Within HISS, Ti2N (dititanium nitride) (R-3m, no. 166) (lattice fixed to that of Mo2N) is found to have a D(E) averaged from about 0.2 eV below to about 0.2 eV above EF of 0.753 states/eV per atom and an average electron speed at the Fermi level of 3.306 10⁵ m/s.
PbCd2ZnSe4 (Pm) (+2.4% biaxial strain in the (001) plane) was studied in GLLB-SC, where its computed min. direct gap equals 1.713 eV.